Simulation summary

With r2SCAN+rVV10, we obtain for TiO$_2$ in the rutile structure with Al on 4 of the Ti sites and vacancies on 2 of the O sites in 12 formula units (lowest-energy config. found, stress σ = 0) (remark: not checked against measurements) an energy relative to 0.667 rutile TiO2 + 0.167 corundum Al2O3 of 280.4 meV per formula unit.